Computed values

one adsorbed N atom on the bare (100) surface of TiC was studied in r2SCAN+rVV10, where its shortest distance to an C atom at the transition state of the lowest-barrier hop equals 1.49 Å, its h$_{TS}$ of the easiest hop (zero at the clean surface's outermost atom) equals 0.96 Å, its Bader charge at the saddle point of the lowest-barrier hop equals -0.98 e and its Hirshfeld spin moment (absolute value) of the diffusing adatom at the top of the lowest hopping barrier equals 0.00 μB.